Computed values

At the PET-OMat-S (machine-learned potential) level, Ga₄Bi₃N (Pm3̄m, cubic) shows a bulk modulus of 48 GPa.